HSE06 run on dangling-bond center Ga2Al≡N• with added H near the interface of Al2O3-capped Al0.25Ga0.75N(0001), distance from interface 2 1.3 Å, within Al0.25Ga0.75N, (000-1) N-face in contact with Al2O3 (remark: one site in one model; a lower structure may be missing; not checked against measurements) finished: binding energy (positive if bound) relative to interstitial H 5.0 Å into the Al0.25Ga0.75N (Fermi level at the VBM of Al0.25Ga0.75N) = 1.77 eV, binding energy (positive if bound) relative to interstitial H 5.0 Å into the Al0.25Ga0.75N (Fermi level at mid-gap of Al0.25Ga0.75N) = 3.33 eV, binding energy (positive if bound) relative to interstitial H 5.0 Å into the Al0.25Ga0.75N (Fermi level at the CBM of Al0.25Ga0.75N) = 1.69 eV